Relaxed structures from a DFT study of TiF4 adsorbed on Al-terminated γ-TiAl(110) precovered with 17.5 Al per nm²

They can include metastable forms and reference structures, such as a clean host or a free molecule. Learned potentials proposed many of the starting structures, and made any amorphous part.

A slab (Al72F4Ti37), relaxed in rev-vdW-DF2 with the first 48 atoms held:
113
Lattice="12.1905 0 0 -4.0635 11.2331 0 0 0 27.5" pbc="T T F"
Al 0 1.404 6
Al 4.064 1.404 6
Al 8.127 1.404 6
Al 0 4.212 6
Al 4.064 4.212 6
Al 8.127 4.212 6
Al 0 7.021 6
Al 4.064 7.021 6
Al 8.127 7.021 6
Al 0 9.829 6
Al 4.064 9.829 6
Al 8.127 9.829 6
Ti 2.032 0 7.404
Ti 6.095 0 7.404
Ti 10.159 0 7.404
Ti 2.032 2.808 7.404
Ti 6.095 2.808 7.404
Ti 10.159 2.808 7.404
Ti -2.032 5.617 7.404
Ti 2.032 5.617 7.404
Ti 6.095 5.617 7.404
Ti -2.032 8.425 7.404
Ti 2.032 8.425 7.404
Ti 6.095 8.425 7.404
Al 0 1.404 8.808
Al 4.064 1.404 8.808
Al 8.127 1.404 8.808
Al 0 4.212 8.808
Al 4.064 4.212 8.808
Al 8.127 4.212 8.808
Al 0 7.021 8.808
Al 4.064 7.021 8.808
Al 8.127 7.021 8.808
Al 0 9.829 8.808
Al 4.064 9.829 8.808
Al 8.127 9.829 8.808
Ti 2.032 0 10.212
Ti 6.095 0 10.212
Ti 10.159 0 10.212
Ti 2.032 2.808 10.212
Ti 6.095 2.808 10.212
Ti 10.159 2.808 10.212
Ti -2.032 5.617 10.212
Ti 2.032 5.617 10.212
Ti 6.095 5.617 10.212
Ti -2.032 8.425 10.212
Ti 2.032 8.425 10.212
Ti 6.095 8.425 10.212
Al 0.001 1.408 11.629
Al 4.064 1.417 11.635
Al 8.125 1.415 11.635
Al -0.001 4.209 11.629
Al 4.065 4.202 11.635
Al 8.127 4.2 11.635
Al -0.003 7.011 11.608
Al 4.062 7.013 11.612
Al 8.131 7.012 11.609
Al -0.004 9.838 11.609
Al 4.065 9.837 11.612
Al 8.13 9.839 11.609
Ti 2.031 0.008 13.015
Ti 10.167 0.009 13.011
Ti -2.03 5.609 13.014
Ti 2.023 5.608 13.011
Ti 6.101 5.621 13.006
Ti -2.032 8.425 12.976
Ti 2.017 8.423 12.97
Ti 6.11 8.427 12.97
Ti 2.026 11.23 13.007
Ti 2.018 2.809 13.056
Ti 6.095 2.809 13.102
Ti 10.172 2.808 13.056
Al 0.002 1.418 14.439
Al 4.054 1.398 14.382
Al 8.137 1.401 14.38
Al -0.002 4.2 14.439
Al 4.053 4.217 14.379
Al 8.137 4.22 14.381
Al -0.008 7.011 14.387
Al 4.053 7.037 14.365
Al 8.144 7.045 14.381
Al -0.017 9.806 14.38
Al 4.074 9.814 14.365
Al 8.135 9.84 14.388
Al 6.098 5.785 15.808
Al 2.013 8.331 15.771
Al -2.031 8.427 15.792
Al 6.114 8.524 15.771
Al 2.029 11.07 15.808
Al 10.194 0.033 15.852
Al 6.095 2.812 15.904
Al 1.996 5.588 15.852
Al -2.005 5.66 15.857
Al -2.057 11.195 15.858
Al 2.098 2.779 15.96
Al 10.092 2.842 15.96
Al 8.081 1.209 17.243
Al 4.108 4.418 17.241
Al 4.051 7.104 17.224
Al 4.077 9.757 17.226
Al 4.119 1.152 17.255
Al 0.001 1.418 17.331
Al 0 4.207 17.331
Al 8.073 4.474 17.253
Al -0.004 6.977 17.312
Al 8.141 7.177 17.253
Al -0.014 9.683 17.255
Al 8.132 9.882 17.312
Ti 6.096 2.816 18.539
F 4.674 1.466 18.977
F 7.547 1.498 18.976
F 4.644 4.134 18.975
F 7.519 4.167 18.976

A slab (Al72F4Ti37), relaxed in rev-vdW-DF2 with the first 48 atoms held:
113
Lattice="12.1905 0 0 -4.0635 11.2331 0 0 0 27.5" pbc="T T F"
Al 0 1.404 6
Al 4.064 1.404 6
Al 8.127 1.404 6
Al 0 4.212 6
Al 4.064 4.212 6
Al 8.127 4.212 6
Al 0 7.021 6
Al 4.064 7.021 6
Al 8.127 7.021 6
Al 0 9.829 6
Al 4.064 9.829 6
Al 8.127 9.829 6
Ti 2.032 0 7.404
Ti 6.095 0 7.404
Ti 10.159 0 7.404
Ti 2.032 2.808 7.404
Ti 6.095 2.808 7.404
Ti 10.159 2.808 7.404
Ti -2.032 5.617 7.404
Ti 2.032 5.617 7.404
Ti 6.095 5.617 7.404
Ti -2.032 8.425 7.404
Ti 2.032 8.425 7.404
Ti 6.095 8.425 7.404
Al 0 1.404 8.808
Al 4.064 1.404 8.808
Al 8.127 1.404 8.808
Al 0 4.212 8.808
Al 4.064 4.212 8.808
Al 8.127 4.212 8.808
Al 0 7.021 8.808
Al 4.064 7.021 8.808
Al 8.127 7.021 8.808
Al 0 9.829 8.808
Al 4.064 9.829 8.808
Al 8.127 9.829 8.808
Ti 2.032 0 10.212
Ti 6.095 0 10.212
Ti 10.159 0 10.212
Ti 2.032 2.808 10.212
Ti 6.095 2.808 10.212
Ti 10.159 2.808 10.212
Ti -2.032 5.617 10.212
Ti 2.032 5.617 10.212
Ti 6.095 5.617 10.212
Ti -2.032 8.425 10.212
Ti 2.032 8.425 10.212
Ti 6.095 8.425 10.212
Al 0.004 1.4 11.611
Al 4.062 1.393 11.613
Al 8.125 1.401 11.61
Al 0.003 4.225 11.614
Al 4.06 4.219 11.611
Al 8.127 4.22 11.614
Al -0.001 7.027 11.636
Al 4.066 7.026 11.628
Al 8.125 7.027 11.631
Al -0.002 9.823 11.636
Al 4.067 9.822 11.63
Al 8.128 9.821 11.627
Ti 10.159 0.01 12.992
Ti 2.033 2.81 12.98
Ti 6.083 2.804 12.977
Ti 10.167 2.817 12.982
Ti -2.032 5.623 13.017
Ti 2.037 5.628 13.022
Ti 6.087 5.609 13.015
Ti 2.041 8.425 13.047
Ti -2.037 11.23 13.02
Ti 2.041 11.222 13.017
Ti -2.047 8.424 13.069
Ti 6.105 8.425 13.063
Al 0.012 1.432 14.385
Al 4.064 1.391 14.387
Al 8.118 1.412 14.369
Al 0.011 4.224 14.392
Al 4.045 4.185 14.387
Al 8.129 4.194 14.383
Al -0.003 7.032 14.434
Al 4.068 7.018 14.391
Al 8.118 7.016 14.386
Al -0.004 9.812 14.433
Al 4.078 9.826 14.432
Al 8.119 9.837 14.382
Al 10.149 0.129 15.802
Al 6.086 2.686 15.792
Al 2.036 2.816 15.796
Al 10.177 2.876 15.788
Al 6.065 5.434 15.824
Al 2.069 0.051 15.857
Al -1.995 5.626 15.863
Al 2.022 5.584 15.88
Al 2.069 8.379 15.916
Al 6.128 8.403 15.888
Al 2.029 11.169 15.851
Al -2.122 8.451 15.964
Al 4.118 9.897 17.236
Al 8.078 10.123 17.241
Al 4.073 1.356 17.314
Al 8.12 1.394 17.274
Al 0.016 1.564 17.257
Al 4.052 4.075 17.268
Al 8.133 4.069 17.256
Al 0.005 4.263 17.316
Al 8.045 6.737 17.254
Al 4.12 6.833 17.318
Al -0.009 7.035 17.332
Al 0.005 9.818 17.327
Ti 5.936 8.605 18.823
F 7.403 7.168 18.881
F 7.651 9.717 18.936
F 4.681 7.043 19.044
F 5.235 9.519 20.182
